DFT results

NbInO₄ [No. 12]; r2SCAN meta-GGA; mean distance d_avg of the 4 nearest atoms from the Nb site 1.899 Å
NbZr₂CN [No. 5]; r2SCAN meta-GGA; mean distance d_avg of the 4 nearest atoms from the Nb site 2.221 Å
BiNbMg₄N₆ [No. 8]; r2SCAN meta-GGA; mean distance d_avg of the 4 nearest atoms from the Nb site 1.959 Å
SrGeNb₂O₈ [No. 12]; r2SCAN meta-GGA; mean distance d_avg of the 4 nearest atoms from the Nb site 1.851 Å